First-principles data

hexagonal Laves phase TaCr2(11-23) surface, without spin polarization by DFT-r2SCAN -> surface formation energy 3.60 J/m²
Sc2Rh3Ge5(010) surface in #15 by DFT-r2SCAN -> surface formation energy 1.13 J/m²
LaB2C2(102) surface in #127 by DFT-PBEsol -> surface formation energy 1.80 J/m²
Cu2InAlSeS3(010) surface in #1 by DFT-r2SCAN -> surface formation energy 0.48 J/m²
Cu6CdFe2Sn3S12 in I-4, (112) surface by DFT-r2SCAN (remark: perhaps lowered by a distortion) -> surface formation energy 0.46 J/m²
GaAlP2(210) surface in #115 by r2SCAN+rVV10 -> surface formation energy 1.37 J/m²
orthorhombic gallium ferrite(010) surface in #33 by r2SCAN+U -> surface formation energy 1.43 J/m²
Sc2RuIr(110) surface in #225 by DFT-r2SCAN -> surface formation energy 2.18 J/m²
WGe2 (tungsten digermanide) in #62, (001) slab by DFT-r2SCAN -> surface formation energy 1.88 J/m²
Ta3Ni7(11-1) surface in #2, without spin polarization by r2SCAN+rVV10 -> surface formation energy 3.19 J/m²
tetragonal barium molybdate(114) surface by DFT-r2SCAN -> surface formation energy 0.53 J/m²
LuTa3O9(10-2) surface in #11 by r2SCAN+rVV10 -> surface formation energy 1.15 J/m²
GeO2 (germania) in #43, (111) slab by DFT-r2SCAN -> surface formation energy 0.60 J/m²
HfMnGe(0001) surface in #189 by DFT-r2SCAN -> surface formation energy 2.12 J/m²
LiAlSe2 (lithium aluminum selenide) in #33, (010) slab by DFT-r2SCAN -> surface formation energy 0.50 J/m²
Sc3AlSi2(041) surface in #63 by DFT-r2SCAN -> surface formation energy 1.37 J/m²